First-principles data

r²SCAN ΔSCF on r²SCAN+rVV10 geometries run on amorphous SiO2 with 4.1 OH per nm², C atom (bonded to H, 2 C and Mg; one of 6 alike) of intact adsorbed MgCp2, coverage 0.69 per nm² (remark: not checked against measurements; one small patch, and a learned potential made the glass; the surface is metastable, as it has a lower form; partly dissociated, with a bond stretched by over 18%) finished: core-level C 1s binding-energy shift (relative to C bonded to H, 2 C and Mg in gaseous MgCp2) = -1.16 eV, initial-state part of the C 1s shift (relative to C bonded to H, 2 C and Mg in gaseous MgCp2) = -0.38 eV, final-state (screening) part of the C 1s shift (relative to C bonded to H, 2 C and Mg in gaseous MgCp2) = -0.78 eV